First-principles data

Cd1 O8 Zn7 (space group No. 156) by DFT-PBEsol -> atomic volume 12.3 A^3/atom
Ba2SnO4 (barium orthostannate) (space group No. 70) by SG4 -> ε_s 11.4
Al3 Ni1 Pt1 Zn1 Zr3 (space group No. 174) by MACE-MPA-0 (machine-learned potential) -> G_Hill 51.97 GPa, polycrystalline Young's modulus (Hill) 137.0 GPa, elastic stiffness c11 180.6 GPa, elastic stiffness c12 82.20 GPa, elastic stiffness c13 109.7 GPa, elastic stiffness c33 168.3 GPa
TiRuSi (space group Pnma) by DFT-r2SCAN -> length of lattice vector a 6.121 Å, b 3.977 Å, unit-cell parameter c 7.109 Å, ρ 6.794 g/cm3, mean nearest-neighbour distance 2.484 Å, shortest bond length from Ru to its first coordination sphere 2.377 Å
Co5 Ta1 Zn4 (space group No. 123) by DFT-PBEsol (remark: doubtful: the cell is unstable against strain in DFT) -> B_0 188 GPa
Ba2IrO4 (space group P4/mmm) by DFT-r2SCAN -> ΔH_f -2.14 eV per atom
N1 Na3 O3 Se1 (space group No. 161) by DFT-PBEsol -> B_0 35 GPa
Ge3 Se4 (space group No. 12), (010) plane strained biaxially by -0.8% by DFT-PBEsol -> atomic volume 22.0 A^3/atom
Pt8Sn (space group I4/mmm), -1.6% biaxial strain in the (110) plane by DFT-r2SCAN -> length of lattice vector a 8.453 Å, unit-cell parameter c 3.931 Å, ρ 19.87 g/cm3, mean nearest-neighbour distance 2.767 Å, shortest bond length from Sn to its first coordination sphere 2.762 Å, maximum first-shell bond length around tin 2.829 Å
Sc6 Se5 (space group No. 12) by AM05 -> density of states within about 0.4 eV of the Fermi energy 0.582 states/eV per atom
Ag8Li (space group P-3m1), -0.75% uniaxial strain along [0001] by DFT-r2SCAN -> atomic volume 17.0 A^3/atom
Ag1 I4 Ni1 (space group No. 5), +3% [010]/[100] shear strain by PBEsol+DMFT -> calculated E_gap 0.00 eV
Fe1 Ni14 Pt1 (space group No. 38), (100) plane strained biaxially by -1.5% by PBEsol+DMFT -> long-time d-shell moment in the paramagnet (maximum over sites) 2.512 μB, instantaneous d-shell moment (maximum over sites) 2.760 μB
Al2 Co1 Ni1 (space group No. 225) by DFT-HSE06 -> magnetization M 0.36 μ_B/atom
Co4IrNiAl2 (space group Cmmm) by MACE-MPA-0 (machine-learned potential) -> ΔH_f -0.26 eV per atom
Hf2TiSiO8 (space group P2/m), at 6 GPa by DFT-HSE06 -> calculated E_gap 3.81 eV
C4 Cl3 Co1 O4 Pb1 (space group No. 146) by rev-vdW-DF2 (remark: doubtful) -> direction-averaged hole mass m_h (harmonic mean) 6.200 mₑ
Co2 Ge2 U1 (space group No. 123) by MACE-MPA-0 (machine-learned potential) -> B_0 142 GPa
S3 Se1 Sn1 W1 (space group No. 160) by SCAN+rVV10 (remark: doubtful: it includes the strain energy of another functional's geometry) -> ΔH_f -0.37 eV per atom
Mg2RhAu3Zn10 (space group Cm) by DFT-r2SCAN -> ΔH_f -0.22 eV per atom
Hf3 Te4 (space group No. 166) by rev-vdW-DF2 (remark: doubtful) -> length of lattice vector a 3.787 Å, unit-cell parameter c 44.58 Å
Ca1 Mn2 O3 (space group No. 65), lattice parameters set to CaCu2O3 values by DFT-HSE06 -> calculated E_gap 0.00 eV
Pd6 Sc1 Ti1 (space group No. 123), (001) plane strained biaxially by -1% by OFR2 -> atomic volume 14.8 A^3/atom
Lu2 O1 (space group No. 164) by r2SCAN+rVV10 (remark: doubtful: it includes the strain energy of another functional's geometry) -> ΔH_f -2.01 eV per atom
Lu1 O4 Sb1 (space group No. 141) by DFT-PBEsol (remark: doubtful) -> direction-averaged hole mass m_h (harmonic mean) 0.885 mₑ
WRhNi2 (space group P4/mmm) by v2-sregTM -> density of states within about 0.2 eV of the Fermi energy 1.338 states/eV per atom, ⟨v_F⟩ 2.141 10⁵ m/s
Hf1 Mg1 Te4 Tl2 (space group No. 132) by TM -> ΔH_f -0.49 eV per atom
B2 Co1 Mn1 (space group No. 26), under an applied pressure of 6 GPa by DFT-HSE06 (remark: doubtful: the cell isn't fully relaxed) -> density of states within about 0.2 eV of the Fermi energy 0.231 states/eV per atom, spin polarization ratio near the Fermi energy -19.30 %, maximum local spin moment 3.324 μB
Cs2 Ni1 Rh2 S4 (space group No. 67) by DFT-PBEsol -> atomic volume 24.3 A^3/atom
HfRh4Ag2Si (space group P4/mmm) by DFT-HSE06 (remark: doubtful) -> elastic stiffness c33 248.4 GPa
Al1 In1 Te6 Zn3 (space group No. 146) by DFT-r2SCAN -> electron effective mass 0.22 mₑ
Cr1 O6 Rb1 Te1 (space group No. 149), under an applied pressure of 15 GPa by DFT-PBEsol (remark: doubtful: the gap is so narrow that the bands may be crossed or inverted) -> calculated E_gap 0.08 eV